Simulation summary

At the HSE06 ΔSCF on r2SCAN+rVV10 geometries level, a surface O atom (bonded to H and Si, and to Hf of the adsorbate; donating an H bond to O; 1.3 Å below the adsorbate-free surface's top heavy atom; one of 2 alike) beside intact adsorbed HfCl4 on a-SiO2 with OH coverage of 4.1 nm⁻² (surface concentration Γ = 0.69 nm⁻²) (remark: its lab check passed, but had no case like this; one small patch, and a learned potential made the glass; the surface is metastable, as it has a lower form) shows a binding energy Eb of the oxygen 1s level with respect to the vacuum level of the surface without adsorbates (calibrated to one measured line) of 539.12 eV and an EB(O 1s) − EB(substrate O 1s) of 0.95 eV.